When rhodium thermal ALD on Rh(111), metal precursor [RhCl(CO)2]2, co-reactant H2O (doses: 10 Pa for 2 s then 100 Pa for 10 s, with 5 s purges) is calculated with a mean-field microkinetic model on rev-vdW-DF2 (worse than guessing on published processes) (remark: this model missed its lab check; the model has no sink for the precursor's carbon, so any that stays limits growth; no growth of Rh; that may be false, as this functional puts deposition too far uphill), the net Rh growth per cycle at 200 °C is 0.013 atoms/nm².